Calculated properties

wurtzite-stannite CdCu2SiS4, platinum atom occupying a silicon lattice site, substitution level 1/4; r2SCAN+rVV10; energy of substitution: 3.0 eV
Zn2Cd2S3Se [R3m], mercury atom occupying a cadmium lattice site (site 1 of 4), substitution level 1/12; HSE06; calculated largest gap near EF: 1.407 eV; calculated energy of the lowest unoccupied state relative to the highest occupied state: 1.407 eV
W2B [I4/mcm], yttrium atom occupying a tungsten lattice site, substitution level 1/16; HISS; density of states N(E) averaged over approximately EF ± 0.4 eV: 0.354 states/eV per atom
Nb2WMo [Fm-3m], (110) surface, 6.8 Å film; BEEF-vdW (remark: doubtful: it includes the strain energy of another functional's geometry); specific surface energy: 2.9 J m-2